| formula | space group | theory | energy of the NH3 dissociation transition state, optimised and evaluated with a machine-learned interatomic potential [eV] | MLIP molecular adsorption energy of NH3 (MLIP-relaxed structures) [eV] | machine-learned force field (MLFF) energy of side-by-side NH3 dissociation products at MLFF-optimized geometries [eV] |
|---|---|---|---|---|---|
| tetragonal LiThSnSb(102) | P4/nmm, No. 129 | PET-MAD | -0.54 | -1.07 | -2.10 |